Computed values

We ran DFT-r2SCAN on a neutral Zn vacancy (next to 10 Ag) in LaAg9Zn3 (P-1) (26-atom cell) and found that its density of states within about 0.4 eV of the Fermi energy is 0.371 states/eV per atom.

We ran DFT-r2SCAN on a Pb-on-Al substitution in rhombohedral Ce<sub>3</sub>AlC (R-3m, #166) (substituted fraction x = 1/7) and found that its density of states within about 0.4 eV of the Fermi energy is 1.172 states/eV per atom, its DOS spin polarization near E<sub>F</sub> is 44.41 %, its total magnetic moment per cell is 16.1 μB and its highest spin moment of any atom is 0.697 μB.

When 211 MAX phase Ta<sub>2</sub>AlC is calculated with MS0, the density of states within about 0.4 eV of the Fermi energy is 0.300 states/eV per atom.

When trigonal Pt<sub>2</sub>AuAg<sub>3</sub> (P-3m1, #164) is calculated with AM05, the density of states within about 0.4 eV of the Fermi energy is 0.392 states/eV per atom.

We ran optB88-vdW on a Bi-on-Zn substitution in monoclinic ZnInGeAs<sub>3</sub> (Cm, #8) (substituted fraction x = 1/6) and found that its density of states within about 0.4 eV of the Fermi energy is 0.142 states/eV per atom.

When Se substituting for Te in Sc2Pd8Te (P4/mmm) (1 in 4) is calculated with r²SCAN+D3(BJ)+SOC, the density of states within about 0.4 eV of the Fermi energy is 0.305 states/eV per atom.

We ran rMS-RPBEl on a neutral La vacancy (site 2 of 2) in orthorhombic LaZnAl (Imm2, #44) (24-site supercell) (remark: doubtful: the average over energy may be far from the value at the Fermi level itself, and can even change the other way) and found that its density of states within about 0.4 eV of the Fermi energy is 0.551 states/eV per atom.

We ran DFT-PBEsol on a Pt-on-Pd substitution (site 4 of 4) in tetragonal Sc<sub>2</sub>Pd<sub>9</sub>Te (P4/mmm, #123) (Pt doping level: 5.56%) (remark: doubtful) and found that its density of states within about 0.4 eV of the Fermi energy is 0.600 states/eV per atom.

When tetragonal YIrAsO (P4/nmm, #129) is calculated with vdW-DF3-opt1, the density of states within about 0.4 eV of the Fermi energy is 0.321 states/eV per atom.

When a Bi-on-Ge substitution (site 1 of 5) in monoclinic Sn<sub>3</sub>Si<sub>3</sub>CGe<sub>5</sub> (Cm, #8) (substituted fraction x = 1/15) is calculated with DFT-r2SCAN, the density of states within about 0.4 eV of the Fermi energy is 0.134 states/eV per atom.

When an Ir-on-Pt substitution (site 4 of 4) in tetragonal Ti<sub>2</sub>Pt<sub>9</sub>Zn (P4/mmm, #123) (substituted fraction x = 1/18) is calculated with vdW-DF3-opt2, the density of states within about 0.4 eV of the Fermi energy is 0.526 states/eV per atom.

We ran DFT-r2SCAN on a neutral Pd vacancy (site 3 of 3) in Y2Pd4Ga3Ge (P-4m2) (30-atom cell) and found that its density of states within about 0.4 eV of the Fermi energy is 0.488 states/eV per atom.

When neutral antisite vanadium on the Sc sublattice in cubic ScVF<sub>6</sub> (Fm-3m, #225) (32-site supercell) is calculated with r²SCAN+rVV10 (remark: doubtful: the cells may be in different spin or electronic states, so their differences needn't come from the stated change), the density of states within about 0.4 eV of the Fermi energy is 0.433 states/eV per atom.

When an Y-on-Hf substitution in hexagonal Hf<sub>2</sub>S (P6<sub>3</sub>/mmc, #194) (substituted fraction x = 1/16) is calculated with DFT (LDA), the density of states within about 0.4 eV of the Fermi energy is 0.434 states/eV per atom.

We ran r²SCAN+SOC on cubic LaScAgGa (F-43m, #216) and found that its density of states within about 0.4 eV of the Fermi energy is 0.798 states/eV per atom.

We ran r²SCAN+D3(BJ)-ATM on triclinic Hf<sub>7</sub>ZrN<sub>8</sub> (P-1, #2) and found that its density of states within about 0.4 eV of the Fermi energy is 0.306 states/eV per atom.